Calculated properties

Within r2SCAN with spin–orbit coupling, tetragonal MgMn2Pd5 in I4/mmm is found to have a manganese orbital moment m_orb for S ∥ c of 0.012 μB and a Mn orbital magnetic moment (spin quantization axis along a) of 0.012 μB.
tetragonal Co2NiPdN in P4/mmm was studied in r2SCAN with spin–orbit coupling, where its magnetic anisotropy energy density equals -1.46 MJ/m³ and its E_MCA equals -0.17 meV per magnetic atom.